Simulation summary

Ir2GeSb in Pmc2_1, no. 26
functional: DFT (r2SCAN)
second-order elastic constant C11: 284 GPa
second-order elastic constant C12: 117 GPa
second-order elastic constant C13: 130 GPa
second-order elastic constant C22: 222 GPa
second-order elastic constant C23: 126 GPa
second-order elastic constant C33: 317 GPa

ScNiPdIn in F-43m, no. 216
functional: DFT (r2SCAN)
formation energy from the elements: -0.6 eV per atom

FeB-type YbAg
functional: DFT (r2SCAN)
g(EF): 0.79 per eV per atom

La2PtGa8 in P4/mmm, no. 123
functional: DFT (r2SCAN)
ε2 at 0.5 eV excluding the intraband (Drude) term: 85
ε2 at 0.75 eV excluding the intraband (Drude) term: 49
ε2 at 1 eV excluding the intraband (Drude) term: 41
ε2 at 1.25 eV excluding the intraband (Drude) term: 36
ε2 at 1.5 eV excluding the intraband (Drude) term: 32
ε2 at 2 eV excluding the intraband (Drude) term: 28

TiCo6Si6 in P6/mmm
functional: DFT (r2SCAN)
number of 3d electrons per titanium atom in filled states: 3.0
occupied Ti 3d band center relative to the Fermi level: -2.43 eV
number of 3d electrons per cobalt atom in filled states: 8.0
occupied Co 3d band center relative to the Fermi level: -2.21 eV
number of 3p electrons per silicon atom in filled states: 2.9
occupied Si 3p band center relative to the Fermi level: -4.66 eV

NiCrCl6 in P-31m, no. 162
functional: r2SCAN+U+rVV10
site-resolved magnetic moment (Ni): 1.41 μB
site-resolved magnetic moment (Cr): 2.59 μB
site-resolved magnetic moment (Cl): -0.04 μB

Rb2ThTeO6 in Fm-3m, no. 225
functional: DFT (r2SCAN)
number of 4p electrons per rubidium atom in filled states: 5.9
VBM-referenced center of mass of the occupied Rb 4p partial DOS: -8.60 eV
number of 6d electrons per thorium atom in filled states: 1.5
VBM-referenced center of mass of the occupied Th 6d partial DOS: -2.90 eV
number of 5f electrons per thorium atom in filled states: 0.7
VBM-referenced center of mass of the occupied Th 5f partial DOS: -1.77 eV

LaIrAl4 in Pmma, no. 51
functional: DFT (r2SCAN)
N(EF) with SOC: 0.16 per eV per atom
cohesive energy including spin-orbit coupling: 4.85 eV per atom